First-principles data

Re$_{3}$TcC$_{2}$ (space group No. 31); DFT (r2SCAN); heat of formation: -0.09 eV atom⁻¹
CaMn2P2 (space group P-3m1); r2SCAN, quasi-harmonic to first order; c-axis CTE at 300 K (r2SCAN): 14.3 10⁻⁶/K
Sr$_{3}$Al$_{2}$P$_{4}$(101) (space group No. 15); DFT (r2SCAN); surface formation energy: 0.57 J/m²
SrLaZnNbO$_{6}$ (space group No. 4); hybrid DFT (HSE06); heat of formation: -2.86 eV atom⁻¹
Sc2V2C3 (space group C2/m); DFT (r2SCAN); volumetric mass density: 4.40 g cm⁻³; formation energy ΔE$_{cp}$ relative to the most competing phases: -10 meV per atom; E$_{coh}$: 6.41 eV atom⁻¹; Fermi-level density of states: 0.52 per eV per atom
zinc fluosilicate (space group No. 148); DFT (r2SCAN); cell volume per atom: 11.1 A^3/atom
V$_{3}$WO$_{10}$ (space group No. 6); DFT (r2SCAN); shear modulus μ: 50 GPa; elastic modulus (E): 129 GPa
Cs$_{12}$LiAg$_{5}$BiTa$_{5}$Te$_{24}$ (space group No. 22); DFT (r2SCAN); volumetric mass density: 5.15 g cm⁻³; formation energy ΔE$_{cp}$ relative to the most competing phases: 13 meV per atom; E$_{coh}$: 3.33 eV atom⁻¹
CsSn$_{7}$Se$_{14}$ (space group No. 148); r2SCAN+rVV10; total magnetic moment per atom: 0.00 μB per atom
CdGa$_{2}$GeAs$_{4}$ (space group No. 121); DFT (r2SCAN); theoretical electronic band gap: 0.45 eV
thulium hafnate (space group No. 40); hybrid DFT (HSE06); cell volume per atom: 12.6 A^3/atom
Be$_{4}$WN$_{4}$ (space group No. 160); hybrid DFT (HSE06); theoretical electronic band gap: 2.55 eV
NbWTe4 (space group Cm); r2SCAN+rVV10; weighted surface energy of the Wulff shape: 0.42 J/m²; relative area of the most exposed facet family in the Wulff construction: 53 %; flatness of the minimum-surface-energy crystal shape: 2.87; elongation of the Wulff shape: 1.03; equilibrium morphology sphericity: 0.77; E$_{f}$ of a 5 nm nanoparticle: -0.205 eV atom⁻¹
germanium(IV) selenide (space group No. 43); derived from HSE06, and from the study of self-trapping (r2SCAN+rVV10, with the carrier's self-interaction removed), with any spin-orbit correction; theoretical separation of the self-trapped hole level from the CBM (any SOC correction included in the gap): 2.02 eV
Ag$_{16}$PdTa$_{14}$WO$_{48}$ (space group No. 148); r2SCANh; total magnetic moment per atom: 0.00 μB per atom
Sc$_{2}$ZrTi$_{2}$C$_{4}$ (space group No. 12); DFT (r2SCAN) (remark: the magnetic order is undecided); total magnetic moment per atom: 0.09 μB per atom
Cs4K3Mg6F19 (space group I4/mmm); hybrid DFT (HSE06); theoretical smallest direct band-gap energy E$_{g}$,dir: 8.80 eV
Co2Zn2B (space group C2/m), (100) surface, slab: large; RPBE (remark: relaxed again to a volume 12% larger than its try's); ΔE_C (RPBE): 3.67 eV; energy of adsorption of CH$_{3}$ (GGA-RPBE): 0.95 eV; RPBE adsorption energy of C relative to that of CH$_{3}$: 2.71 eV
IrPd$_{7}$Sb$_{8}$ (space group No. 164); DFT (r2SCAN); volumetric mass density: 9.69 g cm⁻³; E$_{coh}$: 3.91 eV atom⁻¹; Fermi-level density of states: 0.534 per eV per atom
ThFeCoAl (space group No. 51); DFT (r2SCAN); total magnetic moment per atom: 0.92 μB per atom
Magnéli phase Ti$_{9}$O$_{17}$; r2SCAN+U; largest atomic magnetic moment: 0.58 μB; μ$_{0M}$: 0.00 T; energy change from FM to the most stable non-FM ordering: -7 meV per magnetic atom
strontium calcium orthosilicate (space group No. 62); hybrid DFT (HSE06); theoretical smallest direct band-gap energy E$_{g}$,dir: 5.81 eV; theoretical E$_{gap}$ with SO coupling: 5.72 eV; volumetric mass density: 3.48 g cm⁻³; formation energy ΔE$_{cp}$ relative to the most competing phases: -7 meV per atom [experiment: SrCaSiO4 (α'L, Pna21): density = 3.946 g/cm³ (X-ray density)]
marcasite cobalt disulphide; r2SCAN+rVV10; heat of formation: -0.48 eV atom⁻¹ [experiment: CoS2 (Pa-3): formation enthalpy = -153.13 kJ/mol (298 K)]
Li$_{2}$BaMg$_{6}$Ti$_{6}$O$_{20}$ (space group No. 148); r2SCAN+U; heat of formation: -3.12 eV atom⁻¹